| Formula | Case | Functional | Remark | Areal density of O(film)–Ni(electrode) contacts [per nm²] | Minimum d(O–Ni) across the interface (film O, electrode Ni) [angstrom] | Average contact length d_avg from oxygen in the film to nickel in the electrode [angstrom] | Areal density of Hf(film)–Ni(electrode) contacts [per nm²] | Minimum d(Hf–Ni) across the interface (film Hf, electrode Ni) [angstrom] | Average contact length d_avg from hafnium in the film to nickel in the electrode [angstrom] |
|---|---|---|---|---|---|---|---|---|---|
| polar orthorhombic Hf0.5Zr0.5O2(001) thin film (space group Pca2_1) with nickel (001) top and bottom electrodes shorted together | 8 cation planes thick, ordered alloy, fcc Ni strained to fit the film, abrupt single-domain model, polarization counted from cubic fluorite, at the interface that the polarization points toward | r²SCAN+rVV10 | not checked against measurements | 9.5 | 1.97 | 2.02 | 13.3 | 2.55 | 2.86 |